Calculated properties

| compound | symmetry | case | theory | result | measured |
|---|---|---|---|---|---|
| LaRh$_{3}$B$_{2}$ | P6/mmm | - | DFT (r2SCAN) | shear modulus 98 GPa; Young's modulus 253 GPa | - |
| NiCuBe$_{2}$ | Fm$\bar{3}$m | - | DFT (r2SCAN) | net magnetic moment 0.00 μB/atom | - |
| TlGaO$_{2}$ | Ima2 | - | hybrid DFT (HSE06) | computed band gap 3.11 eV | - |
| Ba$_{6}$ThO$_{8}$ | Fm$\bar{3}$m | - | DFT (r2SCAN) | bulk modulus 72 GPa | - |
| TiTa$_{3}$ | Fm$\bar{3}$m | - | DFT (r2SCAN) | computed band gap 0.00 eV | - |
| Ni3P | I-4 | - | DFT (r2SCAN) | computed band gap 0.00 eV | band gap 0 eV (a metal, no gap) |
| Mg2BN2Cl | P-6m2 | temperature: 300 | Boltzmann equation in PET-MAD, on a structure that the potential relaxed and DFT didn't | mean lattice thermal conductivity at 300 K by the Boltzmann equation in a learned potential 11.15 W/(m K); lattice thermal conductivity in its best direction at 300 K by the Boltzmann equation in a learned potential 13.21 W/(m K); lattice thermal conductivity in its worst direction at 300 K by the Boltzmann equation in a learned potential 7.04 W/(m K); ratio of the best direction's lattice thermal conductivity to the worst's at 300 K by the Boltzmann equation in a learned potential 1.88; mean lattice thermal conductivity with one isotope of each element at 300 K by the Boltzmann equation in a learned potential 11.78 W/(m K); mean width of the phonons, as a share of their frequency, at 300 K by the Boltzmann equation in a learned potential 1.25 % | - |
| layered hexagonal MgMoN$_{2}$ | - | - | hybrid DFT (HSE06) | computed least direct gap 2.38 eV | - |